According to r2SCAN, PbCl2-type thorium disulfide (space group Pnma) has a hole polaron effective mass of 0.77 m0. According to r2SCAN, triclinic Na2Se2O7 (space group P-1) (300 K) has a frequency below which phonons contribute 90% of κL of 347 cm⁻¹. At the r2SCAN+SOC level, FeZn3 (space group P4/mmm) shows a magnetic anisotropy constant K of 0.064 MJ/m³, a MAE of 0.021 meV per magnetic atom, an anisotropy field of 0.27 T, a κ (magnetic hardness) of 0.48 and a theoretical (BH)_max of 67 kJ/m³. According to r2SCAN+SOC, tetragonal MnFe2Rh3 (space group P4/mmm) has a mL(Mn) with spins along the c direction of 0.014 μ_B, a mL(Fe) with spins along the c direction of 0.061 μ_B, an orbital contribution to the Mn magnetic moment with spins oriented along the a axis of 0.016 μ_B and an orbital contribution to the Fe magnetic moment with spins oriented along the a axis of 0.062 μ_B. According to r2SCAN+rVV10 with HSE06 band edges, HfSiS(001) (P4/nmm) deposited on PbS(110) (Fm-3m) (remark: this method failed a lab check: a barrier's change between two metals on one substrate) has an n-SBH of 0.24 eV and a p-SBH of 0.06 eV. As measured, Y2Co17 (R-3m) has a magnetic anisotropy constant of -0.34 MJ/m³ (Th2Zn17 type). According to r2SCAN+SOC, Th2Zn17-type Y2Co17 has a magnetic anisotropy constant K of 0.29 MJ/m³ and a MAE of 0.025 meV per magnetic atom. At the r2SCAN level, monoclinic LaTaN3 (space group C2/m) shows a plasma energy of 2.84 eV, a vF,rms of 4.87 ×10⁵ m/s, a ρλ of 32.0 ×10⁻¹⁶ Ω m², a min. plasma freq. of 0.89 eV, an ωp,max of 3.81 eV and a ρλ product along the best axis of 19.1 ×10⁻¹⁶ Ω m². According to r2SCAN+SOC, VIrPt2 (space group P4/mmm) has a mL(V) with spins along the c direction of -0.022 μ_B, a mL(Ir) with spins along the c direction of 0.089 μ_B, a mL(Pt) with spins along the c direction of 0.038 μ_B, an orbital contribution to the Ir magnetic moment with spins oriented along the a axis of 0.079 μ_B and an orbital contribution to the Pt magnetic moment with spins oriented along the a axis of 0.032 μ_B. At the r2SCAN+rVV10 shifted to the HSE06 gap level, monoclinic CsAgInBr6 (space group C2) shows a direct absorption coefficient at 589 nm of 20 per μm. According to r2SCAN, tetragonal Ir2ZnSi (space group P4/mmm) has an EFG tensor eigenvalue Vzz for Si of -1.34 ×10²¹ V/m². At the r2SCAN+SOC level, CoRu (space group Pmma) shows a magnetic anisotropy constant K of 0.72 MJ/m³ and a MAE of 0.11 meV per magnetic atom. At the r2SCAN+rVV10 with HSE06 band edges level, a ZnSb(100) (Pbca)/Sr3Ti2O7(001) (I4/mmm) stack (remark: this method missed its lab check) shows a CBM of ZnSb relative to Sr3Ti2O7 of -0.71 eV.